Simulation summary

| crystal | symmetry | theory | result |
|---|---|---|---|
| GaAl2Sb3 | Cc | r2SCAN+rVV10 and r2SCAN | wavenumber ν̃ of the most intense IR line 317 1/cm; maximum IR mode intensity 297 km/mol; total infrared intensity 1056 km/mol; highest polar LO phonon frequency 329 1/cm |
| TbPd2Ge2 | I4/mmm | r2SCAN | r.m.s. amplitude of thermal vibration of Tb along the c-axis at T = 298 K 0.096 Å; root-mean-square displacement of terbium perpendicular to the c axis at 298 K 0.088 Å; r.m.s. amplitude of thermal vibration of Pd along the c-axis at T = 298 K 0.103 Å; root-mean-square displacement of palladium perpendicular to the c axis at 298 K 0.097 Å; r.m.s. amplitude of thermal vibration of Ge along the c-axis at T = 298 K 0.087 Å; root-mean-square displacement of germanium perpendicular to the c axis at 298 K 0.093 Å |